Computed values

formula, symmetry, theory, heat of formation [eV atom⁻¹]
Sn3In4Hg2, No. 139, r²SCAN, 0.10